First-principles data

At the r2SCAN level, RuPtAgAl6 [P4mm] shows an average volume per atom of 18 Å^3/atom.
At the PBEsol level, the (100) face of LaIr2B2C [I4/mmm] (9.6 Å film) shows a N(E) within ~0.2 eV of E_F of 0.426 states/eV per atom.
According to HSE06, a neutral Ir-on-Y antisite in Y2Ir3Ga [R-3m] (48-atom cell, from the pure elements) (remark: doubtful: it includes the strain energy of another functional's geometry) has a formation energy of 3.0 eV.
According to SCAN+rVV10, Ti12Hf3In [Imm2] has a N(E) within ~0.4 eV of E_F of 1.158 states/eV per atom.
At the HSE06+D3(BJ) level, a two-dimensional crystal of Sn2PtS5Se [Cm] (1 layer) (remark: doubtful) shows an E_vac − E_CBM of 4.5 eV.
According to HSE06, SnBi4S7 [P-3m1] has a calculated largest E_g near the Fermi energy of 1.079 eV and a calculated electronic gap between occupied and empty levels of 1.079 eV.
According to r2SCAN, Hg4Zn3Cd3S6Te4 [Cm] has an average distance between Cd and its 4 nearest neighbours of 2.662 Å and an average distance between Zn and its 4 nearest neighbours of 2.492 Å.
At the MS-PBEl level, the (10-10) face of Be2Ru [P63/mmc] (3.7 Å film) shows a N(E) within ~0.2 eV of E_F of 0.607 states/eV per atom.
According to r2SCAN, the (100) face of CaRu2CP [Cmcm] (5.7 Å film) has a N(E) within ~0.2 eV of E_F of 0.687 states/eV per atom.
According to r2SCAN+SOC, the (11-20) face of Au3In4Bi3 [P3m1] (6.7 Å film) has an E_vac − E_F of 4.2 eV.
At the r2SCAN+rVV10 level, Ti2ZrMoSe6S2 [C2] shows an average distance between Se and its 3 nearest neighbours of 2.588 Å and an average distance between S and its 3 nearest neighbours of 2.475 Å.
At the HSE06 level, IrPdPtAgO6 [R3] shows a K_0 of 189 GPa.
At the r2SCAN+D4 level, the (11-20) face of Ga2Al2P3As [P3m1] (7.8 Å film) shows an E_vac − E_CBM of 3.7 eV.
At the vdW-DF2 level, RuS [P4/nmm] shows a N(E) within ~0.2 eV of E_F of 0.337 states/eV per atom and a Fermi-surface average of v_F of 4.629 10⁵ m/s.
According to r2SCAN+rVV10, Ta5Nb3C2N2 [P3m1] has a N(E) within ~0.4 eV of E_F of 0.367 states/eV per atom.
According to BEEF-vdW, Bi substituting for Se in AgInSe2 [R-3m] (7.14% Bi) has a N(E) within ~0.4 eV of E_F of 0.345 states/eV per atom.